| Formula | Symmetry | Case | Functional | Remark | Substitution energy [eV] |
|---|---|---|---|---|---|
| In3AlP3As | R3m | Se-on-As substitution (Se_As) (next to 4 In), 1 of 6 replaced | PBEsol | - | 0.18 |
| Zr2NbMo3N6 | P312 | Sn-on-Zr substitution (Sn_Zr) (site 1 of 2), 1 of 6 replaced | r2SCAN | - | 5.71 |
| GaAl2C | P63/mmc | Sn-on-Al substitution (Sn_Al), 1 of 36 replaced | MACE-MPA-0 (machine-learned potential) | - | 1.75 |
| L12 TiAl3 | Pm-3m | Nb substituting for Ti, 1 in 8 | MACE-MPA-0 (machine-learned potential) | - | 0.36 |
| MgZn2O3 | Amm2 | Fe-on-Zn substitution (Fe_Zn) (site 3 of 4), 1 of 8 replaced | rVV10 | - | 1.27 |
| Zr2Ni2P3 | P-1 | Pd-on-Ni substitution (Pd_Ni) (site 1 of 2), 1 of 8 replaced | HSE06 | doubtful: it includes the strain energy of another functional's geometry | 0.31 |
| wurtzite-derived MgGeN2 | - | vanadium-on-Ge substitution, 1 of 8 replaced | HSE06 | - | -1.50 |
| In3Ga2PSb4 | R3m | Ge-on-Sb substitution (Ge_Sb) (site 2 of 4), 1 of 16 replaced | PET-OMAD-S (machine-learned potential) | - | 0.51 |
| Zr4Bi3 | I-43d | Sb substituting for Bi, 1 in 12 | TM | doubtful: it includes the strain energy of another functional's geometry | -0.89 |
| TiMo3C2N2 | P3m1 | Si substituting for C (next to 3 Mo and 3 Ti), 1 in 8 | PBEsol | - | 2.30 |
| Sr2SnO4 | P42/ncm | Pd-on-Sn substitution (Pd_Sn), 1 of 4 replaced | r2SCAN+D3(BJ)-ATM | - | 4.28 |
| WMn2Si | P4/mmm | As-on-Si substitution (As_Si), 1 of 8 replaced | MS-B86bl | doubtful | 1.13 |
| HfSe3 | P21/m | Te substituting for Se (site 2 of 3), 1 in 24 | rVV10 | - | 0.47 |
| Cu2InAlO4 | Imm2 | Mg-on-Al substitution (Mg_Al), 1 of 4 replaced | r2SCAN | - | 1.52 |
| Cd6STe5 | P3m1 | Ag-on-Cd substitution (Ag_Cd) (site 4 of 6), 1 of 18 replaced | PBEsol+D3(BJ) | doubtful: it includes the strain energy of another functional's geometry | 1.28 |
| MgLa3AlS7 | P63 | Se-on-S substitution (Se_S) (site 3 of 3), 1 of 14 replaced | PBEsol | - | 0.47 |
| Y4AsSe3 | Pm-3m | Lu-on-Y substitution (Lu_Y) (next to 2 As and 4 Se), 1 of 16 replaced | MACE-MPA-0 (machine-learned potential) | - | 0.31 |
| Mg5ZnGa6 | Immm | In substituting for Mg (site 1 of 3), 1 in 15 | PBEsol | - | 0.42 |
| chalcopyrite AgAlSe2 | - | Ge-on-Se substitution (Ge_Se), 1 of 16 replaced | SevenNet-l3i5 (machine-learned potential) | - | 2.26 |
| Ca3Hf2TaN6 | C2/m | Sn-on-Hf substitution (Sn_Hf), 1 of 6 replaced | PET-OMat-S (machine-learned potential) | - | 5.49 |
| palmierite-type Ba3Nb2O8 | R-3m | Ta substituting for Nb, 1 in 4 | HSE06 | doubtful: it includes the strain energy of another functional's geometry | -0.24 |
| Ga7P2Sb5 | Cm | Sn-on-Ga substitution (Sn_Ga) (site 1 of 7), 1 of 21 replaced | PBEsol | - | 0.97 |
| Al3B3P4As2 | Cm | Ni-on-Al substitution (Ni_Al) (site 1 of 3), 1 of 6 replaced | LDA | doubtful: it includes the strain energy of another functional's geometry | 0.49 |
| La2Rh3ZnP4 | P-4m2 | Li-on-Zn substitution (Li_Zn), 1 of 4 replaced | HSE06 | - | -0.69 |
| Au4InSn2 | Pbam | Ag-on-Au substitution (Ag_Au) (next to 2 Au, 2 In and 3 Sn), 1 of 16 replaced | PBEsol | - | 0.39 |
| Ba3MgY3Se8 | R-3m | Br-on-Se substitution (Br_Se) (6-fold site), 1 of 16 replaced | OFR2 | doubtful: it includes the strain energy of another functional's geometry | 1.12 |
| Ti9NbZn2 | P4/mmm | Hf-on-Ti substitution (Hf_Ti) (site 2 of 4), 1 of 18 replaced | LDA | doubtful: it includes the strain energy of another functional's geometry | 0.17 |
| Ge3Bi2Te6 | Cm | Sb-on-Te substitution (Sb_Te) (site 4 of 6), 1 of 18 replaced | r2SCAN | doubtful: it includes the strain energy of another functional's geometry | 0.47 |
| behoite (BeH2O2) | - | Au-on-Be substitution (Au_Be), 1 of 8 replaced | PBEsol | - | 8.26 |
| Ca2AlTaO6 | P21/c | N substituting for O (site 1 of 3), 1 in 24 | r2SCAN | - | 5.51 |
| ZrNb3Al2C2 | P3m1 | P-on-C substitution (P_C) (next to 3 Nb and 3 Zr), 1 of 8 replaced | PBEsol | - | 1.12 |
| YGaAl2 | P4/mmm | Zn substituting for Al, 1 in 16 | r2SCAN | - | 0.02 |